Cu2NiTi3S8 (space group R-3m), Pd substituting for Cu, 1 in 4 by DFT-PBE -> cell length a 7.010 angstrom, lattice parameter c 17.54 angstrom, mean distance between the dopant and its 4 nearest neighbours 2.347 angstrom, change in average atomic volume 0.793 %
Ta2AsP (space group Imm2), (100) surface, 6.8 Å film by DFT-PBE -> DOS near EF (about ±0.2 eV) 0.459 states/eV per atom